| Compound | Case | Theory | Remark | Result |
|---|---|---|---|---|
| aqueous cleavage of the Si-P bond of SiH2(OH)-PH2 (a cluster model of phosphorus-doped silicon) by water | pure water, 3 explicit water molecules added, direct adduct-free alternative to the lowest pathway identified | ωB97M-V/SMD//B3LYP-D4 | this method missed its lab check; rough, as a constrained structure stands in for a saddle | largest free energy barrier at 25 °C measured from the reactants or any preceding minimum 116.6 kJ/mol |
| HF2⁻ attack on GeF3-H in water leading to Ge–H cleavage | associative attack at 1 molar etchant, with 3 more water molecules included explicitly | PBE0-D3(BJ)/SMD//B3LYP-D4 | this method missed its lab check; ωB97M-V's barriers for Ge and SiGe are far above those from measured etch rates | largest free energy barrier at 25 °C measured from the reactants or any preceding minimum 56.9 kJ/mol; log10 of the reaction rate per bond in 1/s from the Eyring equation at 25 °C with 1 M etchant 2.8 |
| HF2⁻ attack on SiCl3-Cl in water leading to Si–Cl cleavage | associative attack at 1 molar etchant, with 3 more water molecules included explicitly | PBE0-D3(BJ)/SMD//B3LYP-D4 | this method missed its lab check | largest free energy barrier at 25 °C measured from the reactants or any preceding minimum 51.9 kJ/mol; log10 of the reaction rate per bond in 1/s from the Eyring equation at 25 °C with 1 M etchant 3.7 |
| Ge-Si bond-breaking step in wet etching of SiGe (modeled by the GeH(SiH3)F-SiH3 cluster) by liquid water | pure water, 3 explicit water molecules added, direct adduct-free alternative to the lowest pathway identified | PBE0-D3(BJ)/SMD//B3LYP-D4 | this method missed its lab check; ωB97M-V's barriers for Ge and SiGe are far above those from measured etch rates | largest free energy barrier at 25 °C measured from the reactants or any preceding minimum 161.2 kJ/mol |
| the aqueous cleavage of the Si-H bond of SiH(GeH3)2-H (a cluster model of SiGe) by HF | 3 further explicit waters, etchant at 1 mol/L, associative path | PBE0-D3(BJ)/SMD//B3LYP-D4 | this method missed its lab check | largest free energy barrier at 25 °C measured from the reactants or any preceding minimum 79.8 kJ/mol; log10 of the reaction rate per bond in 1/s from the Eyring equation at 25 °C with 1 M etchant -1.2 |
| bond-breaking attack of HF with HOAc on the Si–Si bond of the Si model cluster Si(SiH3)F2-SiH3 in water | explicit solvation by 3 extra waters, 1 molar etchant in preassociated form, associative channel | LC-ωPBE-D3(BJ)/SMD//B3LYP-D4 | this method missed its lab check; rough, as its top isn't a saddle; B3LYP-D4 and ωB97M-V disagree, so the saddle may be misplaced | largest free energy barrier at 25 °C measured from the reactants or any preceding minimum 90.2 kJ/mol; base-10 logarithm of the per-bond Eyring rate in s⁻¹ at 25 °C and a pre-associated etchant concentration of 1 mol L⁻¹ -3.0 |
| H3PO4 attack on a Si(OSiH3)3-OH cluster representing SiO2 with Si–O bond rupture in aqueous medium | associative attack at 1 molar etchant, with 3 more water molecules included explicitly | PBE0-D3(BJ)/SMD//B3LYP-D4 | this method missed its lab check | largest free energy barrier at 25 °C measured from the reactants or any preceding minimum 64.2 kJ/mol; log10 of the reaction rate per bond in 1/s from the Eyring equation at 25 °C with 1 M etchant 1.5 |
| the aqueous cleavage of the Si-Br bond of SiH(SiH3)2-Br (a cluster model of silicon after a halogen's etch) by water (helped by HF) | 3 further explicit waters, etchant at 1 mol/L, an alternative to the lowest path found, direct path with no adduct | r2SCAN-D4/SMD//B3LYP-D4 | this method missed its lab check | largest free energy barrier at 25 °C measured from the reactants or any preceding minimum 41.9 kJ/mol |